{"compound": "GaV₃", "space_group": "Cmcm", "method": "r2SCAN meta-GGA", "states at the Fermi level [per eV per atom]": 0.49}
{"compound": "HgPuO4", "space_group": "P21/c", "method": "r2SCAN+U", "other spins edge below the valence band top [eV]": 0.06, "other spins edge above the conduction band bottom [eV]": 0.70}